hexagonal Pt2Sn3 [P63/mmc], (0001) slab, 13.0 Å film by GGA-PBE => density of states N(E) averaged over approximately EF ± 0.2 eV 0.431 states/eV per atom
hexagonal MoC [P63/mmc], (10-10) slab, 10.0 Å film by GGA-PBEsol => density of states N(E) averaged over approximately EF ± 0.2 eV 0.395 states/eV per atom
MnAlGe, (100) film, about 10 Å thick by vdW-DF2 => density of states N(E) averaged over approximately EF ± 0.2 eV 0.519 states/eV per atom, near-EF spin polarization -10.16 %, maximum local spin moment 2.875 μ_B
cubic Ag3Pt [Pm-3m] by DFT-LDA (remark: doubtful) => density of states N(E) averaged over approximately EF ± 0.2 eV 0.291 states/eV per atom
V [Im-3m], (110) surface, 8.4 Å film by GGA-PBE => density of states N(E) averaged over approximately EF ± 0.2 eV 1.580 states/eV per atom
tetragonal WGeSi [I4mm] by optB88-vdW => density of states N(E) averaged over approximately EF ± 0.2 eV 0.163 states/eV per atom, average band velocity magnitude at EF 4.781 10⁵ m/s
orthorhombic ordered W0.25Mo0.75 [Immm], (010) slab, 6.7 Å film by r2SCAN meta-GGA => density of states N(E) averaged over approximately EF ± 0.2 eV 0.877 states/eV per atom
hexagonal TiSe [P63/mmc], (10-10) slab, 11.6 Å film by optB88-vdW => density of states N(E) averaged over approximately EF ± 0.2 eV 0.954 states/eV per atom